Co2Pt8Be7Ga3 intermetallic in Pmmm, orthorhombic / PBEsol, quasi-harmonic to first order / mean linear thermal expansivity at 300 K calculated with the PBEsol functional 10.1 ×10⁻⁶ K⁻¹ / PBEsol Grüneisen parameter γ at 300 K 2.08 / isochoric thermal pressure coefficient at 300 K calculated with the PBEsol functional 6.45 MPa/K / a-axis thermal expansion coefficient at 300 K (PBEsol) 6.3 ×10⁻⁶ K⁻¹ / axial thermal expansivity in the b direction at 300 K from DFT-PBEsol 5.4 ×10⁻⁶ K⁻¹ / PBEsol thermal expansion coefficient of lattice parameter c at T = 300 K 18.6 ×10⁻⁶ K⁻¹